DFT results

At the rev-vdW-DF2//r2SCAN+rVV10 level, the reaction O-H* + SiH2I2 → O-SiHI2* + H2 (first ligand exchange) on α-cristobalite SiO2(101) surface with 4.9 single silanol groups/nm² (1.63 nm² cell) (remark: r2SCAN+rVV10 missed its lab check on barriers) shows a ΔE‡ relative to the adsorbed reactants of 1.42 eV, a saddle-point energy relative to the reactant asymptote of 0.92 eV, an activation barrier for the reverse reaction, starting from the adsorbed products of 2.18 eV and an effective barrier with desorption included (largest climb from any state to a later one along the reaction path) of 1.42 eV.